Calculations on an isolated sheet of GaSe with PBE+D3 yield a valence band maximum below the vacuum level of 5.83 eV.

With HSE06@PBE, we obtain for a sheet of HgBr2 a valence band maximum below the vacuum level of 7.81 eV.

With r2SCAN, we obtain for an isolated sheet of ordered GaTe0.5Se0.5 (remark: doubtful) a valence band maximum below the vacuum level of 5.39 eV.

With PBE, we obtain for an isolated sheet of AsSbSeTe2 a valence band maximum below the vacuum level of 4.94 eV.

Calculations on an isolated sheet of ordered PbS0.75Se0.25 with LDA (remark: doubtful) yield a valence band maximum below the vacuum level of 4.51 eV.

Calculations on an isolated sheet of SnPtS4 (+2% uniaxial strain along the shortest lattice vector) with BLYP yield a valence band maximum below the vacuum level of 6.10 eV.

With LDA, we obtain for a sheet of Mg2Cd2I5Cl3 a valence band maximum below the vacuum level of 6.15 eV.

Calculations on a sheet of HfSTe (+1.5% biaxial strain in its plane) with PBE (remark: doubtful) yield a valence band maximum below the vacuum level of 5.53 eV.

Calculations on an isolated sheet of ordered PbS0.5Se0.5 (+2% in-plane uniaxial strain perpendicular to the shortest lattice vector, other dimensions fixed) with PBE (remark: doubtful) yield a valence band maximum below the vacuum level of 4.49 eV.

With optB88-vdW, we obtain for an isolated sheet of ordered AlSe0.5S0.5 a valence band maximum below the vacuum level of 6.15 eV.

With r2SCAN, we obtain for a sheet of Sb2SeTe2 (-1.5% uniaxial strain along a shortest lattice vector) (remark: doubtful) a valence band maximum below the vacuum level of 5.04 eV.

With PBEsol, we obtain for an isolated sheet of SnSb2Te4 (ε_biax = -1% in plane) a valence band maximum below the vacuum level of 4.70 eV.

With PBE, we obtain for an isolated sheet of AlCl3 (ε_biax = -1% in plane) a valence band maximum below the vacuum level of 7.91 eV.

With HSE06@PBE, we obtain for an isolated sheet of PtS2 a valence band maximum below the vacuum level of 7.01 eV.

Calculations on an isolated sheet of GeTe with PBE yield a valence band maximum below the vacuum level of 4.25 eV.

Calculations on an isolated sheet of Sb2Se3 with HSE06@PBE yield a valence band maximum below the vacuum level of 5.77 eV.